formula; space group; system; method; remark; ³¹P isotropic hyperfine interaction a_iso [MHz]; ³¹P anisotropic hyperfine coupling constant b (A∥ = a + 2b) [MHz]
zinc-blende GaP; F-43m; W on Ga's site, charge +1, spin 1, about Td symmetry, nucleus: P with 4 Ga at 2.35 to 2.37 Å, 4.54 Å from the atom with the most spin, mean of 12 alike; HSE06; the isotropic part lacks core polarization; 1.63; -0.46